Simulation summary

Q: What does r2SCAN+rVV10 give for the etch step (*O)3SiF + H2O(g) → (*O)2SiF(OH) + *OH (H2O breaking the Si-O back bond) on amorphous SiO2 with a surface concentration of 1.4 free –OH sites/nm² (Si site with initial bond lengths Si-F 1.58 Å and Si-O 1.62, 1.64, 1.66 Å, breaking the 1.66 Å bond, 1.45 nm² cell) (remark: this method missed its lab check on barriers; a higher saddle may lie on the way; one patch of a glass that a learned potential made; one site of one small amorphous model; the surface is metastable, as it has a lower form)?
A: The activation energy from the adsorbed state is 0.69 eV, the E(TS) − E(separated reactants) is -0.07 eV and the reverse barrier is 1.68 eV.

Q: What does r²SCAN give for an O atom (bonded to 1 Ga and 2 Zn; 2.91 Å from the defect) at interstitial H (charge +1; as a hydroxyl; nearest metals Ga at 2.5 Å, Ga at 2.6 Å, In at 2.6 Å, Ga at 2.9 Å and Zn at 3.1 Å) in amorphous InGaZnO4 (remark: not checked against measurements; a learned potential made the glass; without the cell's charged background, about 0.2 eV higher per unit of positive charge; with the core hole its sign may differ)?
A: The initial-state O 1s core-level binding energy shift relative to the O average in the defect-free film is -0.23 eV and the ΔEB(O 1s, initial state) with respect to the same site in the defect-free cell is 0.11 eV.